EuYO3 [P3m1, #156]
functional: r2SCAN
formation energy: -3.46 eV per atom

Ta4MnFe3 [P4/mmm, #123]
functional: r2SCAN
largest atomic moment: 1.59 μB
magnetisation: 0.30 T
size of the spin polarisation at Fermi level: 64 %
lead of parallel spins over the best other order: 10 meV per magnetic atom